Computed values

r2SCAN meta-GGA gives an O atom (bonded to 2 In, 1 Ga and 1 Zn; 2.88 Å from the defect) at an O vacancy holding one H (charge +1; as H on metal; the missing O was bonded to 3 In; nearest metals In at 2.1 Å, In at 2.3 Å, In at 2.5 Å, Zn at 3.4 Å and In at 3.5 Å) in non-crystalline In–Ga–Zn oxide with [In]:[Ga]:[Zn] = 5:1:6 (remark: not checked against measurements; a learned potential made the glass; without the cell's charged background, about 0.2 eV higher per unit of positive charge; with the core hole its sign may differ) an initial-state O 1s binding-energy shift (relative to its element's mean in the defect-free film) of 0.44 eV and an initial-state O 1s binding-energy shift (relative to the same atom without the defect) of 0.05 eV.

r2SCAN meta-GGA gives an O atom (bonded to 4 Zn; 3.34 Å from the defect) at an O vacancy holding one H (charge -1; as H on metal; the missing O was bonded to 1 Ga and 3 Zn; nearest metals Ga at 1.6 Å, Zn at 1.7 Å, Zn at 2.1 Å, Zn at 2.2 Å and Zn at 3.0 Å) in amorphous gallium zinc oxide with an atomic Ga:Zn ratio of 1:5 (remark: not checked against measurements; a learned potential made the glass; it may ionize in a larger cell; metals trap two of the electrons, and in HSE06 such forms are almost never as stable as charge +1; without the cell's charged background, about 0.2 eV higher per unit of positive charge; with the core hole its sign may differ) an initial-state O 1s binding-energy shift (relative to its element's mean in the defect-free film) of -0.65 eV and an initial-state O 1s binding-energy shift (relative to the same atom without the defect) of -0.13 eV.